First-principles data

HSE06 predicts that the $\mathrm{La_{Sr}}$ defect in Sr$_2$Pd$_4$GeAs$_3$ in C222 (1 out of 6) has a density of states within about 0.4 eV of the Fermi level of 0.404 states/eV per atom.
r2SCAN gives V$_2$SnPtS$_7$Te in Cm a density of states within about 0.4 eV of the Fermi level of 0.391 states/eV per atom, a spin polarisation near the Fermi level of 42.52 %, a largest spin moment on one atom of 1.408 μB and an energy of mixing from Sn3PtS7Te and V3PtS7Te in the R3m structure of 30.73 meV/atom.
HSE06 gives Hf$_5$Zn in Cmmm (remark: doubtful: it includes the strain energy of another functional's geometry) a formation energy of 0.04 eV/atom.
PET-OMAD-S+D3(BJ) (machine-learned potential) gives Hf3Zr3S2Se10 in Cm a bulk modulus of 44 GPa.